{"formula": "HBr(ads) → Br(ads) + H(ads) on Mo(110) with 3.6 Br atoms per nm² preadsorbed", "case": "1.12 nm² cell", "xc": "RPBE//rev-vdW-DF2", "remark": "the saddle is mainly another motion than the bond's breaking; the reactant is unbound in this method, so this means little", "activation barrier relative to the adsorbed reactant [eV]": 0.04}
{"formula": "cleavage of hydrogen from surface-bound CH3N(CH2)CHCH(CH3)O, with CH3CH(O)CHN(CH2)CH2 and H both staying adsorbed, on NiSi2(111) terminated by silicon", "xc": "RPBE//rev-vdW-DF2", "remark": "the barrier may be too low, as DFT didn't follow the whole path", "activation barrier relative to the adsorbed reactant [eV]": 0.94}
{"formula": "surface step RuH2(PF3)3(ads) → RuH2(PF3)2(ads) + PF3(ads) on CsCl-structured RuSi(110) with mixed Ru/Si termination", "xc": "r2SCAN+rVV10//rev-vdW-DF2", "remark": "the same calculation in rev-vdW-DF2 missed its lab check", "activation barrier relative to the adsorbed reactant [eV]": 0.71}
{"formula": "reaction Ti(Cp)* → Ti(cyclo[CCHCHCHCH])* + H* on Al-terminated γ-TiAl(110)", "xc": "rev-vdW-DF2", "remark": "this method missed its lab check", "activation barrier relative to the adsorbed reactant [eV]": 1.67}
{"formula": "elementary step CH2N* → CH2* + N* over the TiN(100) facet terminated by both nitrogen and titanium", "xc": "rev-vdW-DF2", "remark": "this method missed its lab check; a much lower path may exist", "activation barrier relative to the adsorbed reactant [eV]": 2.72}
{"formula": "θ-CuAl2(001), Al-terminated: cyclo[CH2CH2CHCHCH2CHCHCH]* → cyclo[CH2CHCHCHCH2CHCHCH]* + H*", "xc": "RPBE//rev-vdW-DF2", "activation barrier relative to the adsorbed reactant [eV]": 1.27}
{"formula": "the reaction SiClOC(CH3)(CHC(CH3)(O))* → SiOC(CH3)(CHC(CH3)(O))* + Cl* on Si-terminated IrSi(011) (axes b < a < c)", "xc": "r2SCAN+rVV10//rev-vdW-DF2", "remark": "the same calculation in rev-vdW-DF2 missed its lab check", "activation barrier relative to the adsorbed reactant [eV]": 0.43}
{"formula": "elementary step CCCCC* + * → CCC* + C2* on Si-terminated CoSi2(111)", "xc": "optB88-vdW//rev-vdW-DF2", "remark": "the same calculation in rev-vdW-DF2 missed its lab check; the surface itself rearranges", "activation barrier relative to the adsorbed reactant [eV]": 1.51}